Simulation summary

According to DFT-r2SCAN, CaCu2O2 [I41/amd] has an elongation of the equilibrium shape of 1.24, a flatness of the equilibrium shape of 1, a share of the equilibrium shape on its main form of face of 54 %, a mean surface energy of the equilibrium shape of 0.88 J/m², a formation energy of a 5 nm particle of -1.443 eV per atom and a sphericity of the equilibrium shape of 0.90.